Within r2SCAN+D3(BJ), Ag$_2$BC$_{11}$F$_{10}$ in Cm (long dopant–dopant distance) is found to have a largest spin moment on one atom of 0.131 μB and an interaction energy of the pair (negative for attraction) of -0.004 eV.
TiMn$_2$O$_6$ in P$\bar{3}$1m was studied in r2SCAN (remark: not the ground state), where its largest spin moment on one atom equals 2.580 μB.
Within HSE12, a two-dimensional structure of MgV$_2$Cl$_6$ in C2/m (1 monolayer) (remark: not the ground state) is found to have a largest spin moment on one atom of 2.654 μB.
Cs$_2$FeH$_4$ in I4/mmm was studied in PBEsol+SOC, where its largest spin moment on one atom equals 2.032 μB and its largest orbital moment on one atom, in size equals 0.194 μB.